Calculated properties

Sr3CaSe4 (Pm-3m) / GW (G0W0 from PBE) / theoretical bandgap energy 3.44 eV
Sr2S3 (I41md, #109) / HSE06 hybrid DFT / theoretical bandgap energy 2.37 eV